amorphous Hf0.5Y0.5O1.5N0.17 on 4H-SiC was studied in r2SCAN with hybrid band edges (remark: a learned potential made the glass), where its ΔE_v (hole barrier) equals 1.367 eV.
Within r²SCAN, the crystalline Mo3WC4/zirconia interface, with 7 O/nm² at the interface (remark: a learned potential made the glass) is found to have a vacuum work function of the electrode cleaved from the insulator of 5.914 eV.
Within r2SCAN+rVV10, the P-3m1 neodymium oxyselenide (01-11)/I-42d cadmium silicon arsenide (110) interface is found to have a work of separation per unit area of 0.66 J m⁻², a shortest distance across the interface of 1.67 Å and an interface dipole potential step ΔV of -1.08 eV.
Within r2SCAN+rVV10 with HSE06 band edges, P-3m1 lanthanum oxyselenide (0001) contacted by Fm-3m LaMg3(111) (remark: this method failed a lab check: a barrier's change between two metals on one substrate) is found to have an n-type barrier height of 0.53 eV and a p-type barrier height of 2.73 eV.
Within r2SCAN+rVV10, the R-3m PdCoO2(01-12)/Cmc21 strontium bismuth tantalate (110) interface is found to have a shortest distance across the interface of 1.88 Å and an interface dipole potential step ΔV of 0.85 eV.
Within r2SCAN with HSE06 band edges, NiSi on O-terminated diamond(001) (remark: this method failed its lab check) is found to have an n-type barrier height of 3.15 eV and a p-type barrier height of 2.15 eV.
Fm-3m TaC(100) on P63mc Al4SiC4(10-10) was studied in r2SCAN+rVV10 with HSE06 band edges (remark: this method failed a lab check: a barrier's change between two metals on one substrate), where its n-type barrier height equals 0.70 eV and its p-type barrier height equals 1.24 eV.
a NbIr3/zinc selenide (001) stack was studied in r²SCAN, where its interfacial energy equals 1.64 J m⁻².
β-Al0.75Ga1.25O3/β-Ga2O3 on β-Ga2O3(010) was studied in a dielectric-dependent hybrid+SOC (remark: this method failed a lab check: barrier for holes), where its valence band offset of β-Al0.75Ga1.25O3 with respect to β-Ga2O3 equals 0.008 eV.
Within r²SCAN, the crystalline Ti3HfN4/zirconia interface, with 2 O/nm² at the interface (remark: a learned potential made the glass) is found to have a vacuum work function of the electrode cleaved from the insulator of 4.437 eV and an unrelaxed work of adhesion of 3.588 J m⁻².
C49-TiSi2(010)/Si(001) interface with Sn substituted for Si (1.69×10¹⁴ per cm²) was studied in r²SCAN (remark: an idealized interface; this method failed its lab check), where its n-type SBH modulation by the interfacial dopant, relative to the undoped contact equals 0.10 eV.
interfacial gallium impurity on silicon lattice sites, NiSi(001) on Si(001) (1.12×10¹⁴ per cm²) was studied in HSE06 (remark: the contact is strongly strained; an idealized interface; the same calculation in r2SCAN failed its lab check), where its relative energy when substituting for Si in the bulk-like region of Si (main interface site = 0) equals 1.47 eV, its energy at the substitutional site in the third Si atomic layer relative to the main interface site equals 0.93 eV, its solute energy relative to the main interface site (substituted for Si, second atomic layer on the NiSi side) equals 0.00 eV and its E_rel (Si site, NiSi interior, main interface site = 0) equals 0.55 eV.